r²SCAN predicts that the vacancy-Y pair (VO–YHf) in monoclinic hafnium oxide (No. 14) (O sublattice position coordinated by 3 Hf atoms, mean separation 2.08 Å, total spin magnetization 0 μB (charge state +1), 1 μB (charge state 0), metastable state of the 0 defect) (remark: the host also self-traps holes; such values missed their lab check) has an emission width at 0 K (hole capture at charge 0) of 0.51 eV.
r2SCAN ΔSCF on r2SCAN+rVV10 geometries gives a C atom (in C12H9Co2O6; bonded to O and Co, and to N of the surface; one of 2 alike) of reacted dicobalt hexacarbonyl tert-butylacetylene (split into C12H9Co2O6 (on N and Si) and H (on N)) on beta-Si$_3$N$_4$ (0001) (clean surface) (surface coverage 0.67 nm⁻²) (remark: not checked against measurements; the surface is metastable, as it has a lower form; other products may be lower) an initial-state part of the C 1s shift (relative to C bonded to O and Co in gaseous CCTBA, a mean over 6 such atoms) of 0.95 eV.
r2SCAN+rVV10 gives a parallel bilayer of GaSe-type InS sliding from AbbA BccB to AbbA CaaC stacking (sites lettered from the bottom, anions in capitals) a lattice constant (fixed at the lone layer's) of 3.856 Å.
transition-state theory on r2SCAN+rVV10 predicts that an individual Sn atom on an uncovered MgO(100) substrate (remark: this method missed its lab check on barriers; a lower route may have been missed; assumes that the spin changes freely along the path) has a rate per path of hopping in the easiest direction (25 °C) of 0.14 s⁻¹, a rate per path of hopping in the easiest direction (100 °C) of 56 s⁻¹, a rate per path of hopping in the easiest direction (250 °C) of 50000 s⁻¹ and a rate per path of hopping in the easiest direction (400 °C) of 2.2e+06 s⁻¹.
r2SCAN on HSE06 geometries predicts that Al on Zr's site next to Y on Zr's site in HfZrO4 (Pc) (polar orthorhombic phase, Hf and Zr in alternate (001) planes, charge -1, spin 1/2, about C1 symmetry, nucleus: Zr with 7 O at 2.06 to 2.25 Å, 3.6 Å from the atom with the most spin) (remark: this charge is never the stable one; the isotropic part lacks core polarization; in a test radical the isotropic part was over 25% off the all-electron value) has an axial ⁹¹Zr hyperfine coupling b (A∥ = a + 2b) of -0.31 MHz.
rev-vdW-DF2 predicts that the band of the bend of SiH bonded to three Si (2 modes per cell) at the reacting site after the step H2O(g) → OH* + H* (at the two atoms of one dimer (bare Si and bare Ge)) on otherwise H-covered Si(001)-2×1 (2.4 nm² cell) (remark: not checked against measurements; the product may have lower forms) has an infrared intensity (per cell, field normal to the surface) of 0.1 km/mol.
harmonic transition-state theory on optB88-vdW//rev-vdW-DF2 predicts that bond scission in SiHCl$_3$* yielding SiCl$_3$* + H* on Si-terminated NiSi$_2$(111) after adsorption of an additional 15.6 Si atoms nm⁻² (cell cross-section 1.15 nm^2) (remark: the same calculation in rev-vdW-DF2 missed its lab check on clean surfaces' barriers; may be too fast, as any rise to the separated fragments isn't counted) has a log10 of the forward rate constant in s⁻¹ (200 °C) of 4.9, a log10 of the forward rate constant in s⁻¹ (300 °C) of 6.1, a log10 of the forward rate constant in s⁻¹ (400 °C) of 7.0 and a log10 of the reaction probability per collision from the gas (300 °C) of -6.2.
r²SCAN gives Cl trapped at a vacancy of Ru in RuTi (Pm-3m) (remark: not checked against measurements) a log10 of the vacancies per host atom needed to trap half of the Cl (100 °C) of -63.3, a log10 of the vacancies per host atom needed to trap half of the Cl (400 °C) of -35.5 and a log10 of the vacancies per host atom needed to trap half of the Cl (800 °C) of -22.7.
HSE06-D3//r2SCAN+rVV10 predicts that AsH$_3$ adsorbed on fluorinated rutile SnO$_2$(110) with 4.7 terminal and 4.7 bridging F per nm² (adsorbed without dissociation, 0.78/nm²) (remark: not checked against measurements; depends on the slab's thickness) has an adsorption energy (negative if bound) of -0.38 eV.
PBEsol gives a single Mn atom adsorbed on the Rh(111) surface at a biaxial tensile strain of 1.5% a distance to the nearest Rh atom (at its lowest site) of 2.44 Å, a height above the clean surface's outermost atom (at its lowest site) of 1.83 Å, a Bader charge (at its lowest site) of 0.62 e, a magnitude of its Hirshfeld spin moment (at its lowest site) of 4.14 μB and an energy in the hcp hollow less that in the fcc hollow of -0.074 eV.
LAK on r2SCAN geometries gives an O atom (bonded to 1 In, 1 Ga and 1 Zn; to 1 In, 1 Ga and 2 Zn without the defect; 3.91 Å from the defect) at interstitial H (charge +1; as a hydroxyl; nearest metals Ga at 2.3 Å, Ga at 2.6 Å, In at 2.7 Å, Zn at 3.2 Å and In at 3.2 Å) in amorphous oxide with a metal composition of In:Ga:Zn = 4:1:1 (remark: such values missed their lab check; a learned potential made the glass) a quadrupole coupling C_Q of ¹⁷O of -2.70 MHz.
r2SCAN + harmonic transition-state theory gives S diffusing interstitially in molybdenum disilicide (No. 139) (slowest direction, parallel to [001]) (remark: not checked against measurements; most of the impurity would be trapped at vacancies, so a measured diffusivity would be lower) a log10 of the diffusivity in m²/s (100 °C) of -23.1, a log10 of the diffusivity in m²/s (400 °C) of -15.8, a log10 of the diffusivity in m²/s (800 °C) of -12.4, an activation energy of diffusion (Arrhenius slope at 400 °C) of 1.21 eV and a log10 of the diffusion prefactor D0 in m²/s (400 °C) of -6.7.